DFT results

We ran r2SCAN meta-GGA on an O atom (bonded to 2 In, 1 Ga and 1 Zn; 2.75 Å from the defect) at an O vacancy holding two H (charge 0; as one H on metal and a hydroxyl; the missing O was bonded to 3 In; nearest metals In at 2.0 Å, In at 2.1 Å, In at 2.3 Å, Zn at 3.0 Å and Zn at 3.2 Å) in amorphous-phase InGaZnO₄ (remark: such values missed their lab check; a learned potential made the glass; it may ionize in a larger cell; includes a lasting rearrangement of the glass) and found that its ¹⁷O quadrupolar coupling constant C_Q is 1.81 MHz and its η_Q is 0.44.